DFT results

Q: What does hybrid DFT (HSE06) give for ZnV2O4 [I41/amd]?
A: The total magnetic moment per atom is 0.00 μB/atom.

Task: estimate the MACE-MPA-0 (machine-learned potential) result for Zn4O3Te [I-42m].
Answer: elastic tensor component C44 48.32 GPa, Voigt-Reuss-Hill Poisson ratio ν_VRH 0.336, polycrystalline longitudinal elastic wave velocity vl 4.706 km/s, vt (polycrystal) 2.340 km/s and elastic Debye temperature θD 314.2 K

Task: estimate the hybrid DFT (HSE06) result for monoclinic intermetallic CuAg [P21/m].
Answer: vt (polycrystal) 1.612 km/s and elastic Debye temperature θD 220.1 K

Q: What does DFT (PBEsol) give for tetragonal palladium germanide (Pd4Ge) [P4/nbm] (on the lattice of Au4Ge)?
A: The reflectance R at λ = 589 nm is 57.21 %, the refractive index at 589 nm is 2.503, the k (589 nm) is 3.336, the refractive index at 193 nm is 1.051 and the k (193 nm) is 1.561.

Q: What does DFT (r2SCAN) give for tetragonal intermetallic W3Ag2Ni [P4/mmm]?
A: The bulk elastic modulus is 223 GPa.

Task: estimate the DFT (r2SCAN) result for rhombohedral Pb4STe3 [R-3m] (+1.5% biaxial strain in the (0001) plane).
Answer: lattice constant a 4.590 Å, c lattice constant 87.07 Å, crystallographic density Dx 7.798 g/cm³, average nearest-neighbor distance ⟨dNN⟩ 3.199 Å, shortest Te–X distance (X in the first shell) 3.260 Å and maximum first-shell bond length around tellurium 3.272 Å

Task: estimate the revTPSS result for Fe3Co2Mn [P-3m1].
Answer: total magnetic moment per atom 2.36 μB/atom

Task: estimate the DFT (PBEsol) result for tetragonal intermetallic Ba2AuAg3Sn4 [P-4m2].
Answer: V/N 25.7 Å3/atom

Task: estimate the rVV10 result for NiTa2F12 [P-1].
Answer: ΔHf -3.06 eV atom⁻¹

Q: What does SevenNet-l3i5 (machine-learned potential) give for tetragonal ScSb2O4Cl [P4/mmm] (on the lattice of LuSb2O4Cl)?
A: The bulk elastic modulus is 72 GPa.

Q: What does RPA@r2SCAN give for rhombohedral In2Al3BN6 [R3] (remark: doubtful: it includes the strain energy of another functional's geometry)?
A: The ΔHf is -0.88 eV atom⁻¹.

Task: estimate the BLYP result for cubic thallium palladium fluoride (TlPdF3) [Pm-3m].
Answer: ΔHf -1.57 eV atom⁻¹